Simulation summary

Within DFT (r2SCAN), Pt$_3$PdGeSi$_3$ (Pm, monoclinic) (+0.5% biaxial strain parallel to (010)) is found to have a longest distance from Pd to its first shell of neighbours of 3.005 Å and a strain normal to the (010) plane of -0.565 %.
Pb$_2$SnTiO$_6$ (Fm$\bar{3}$m, cubic) was studied in HSE03, where its calculated smallest direct gap equals 3.965 eV.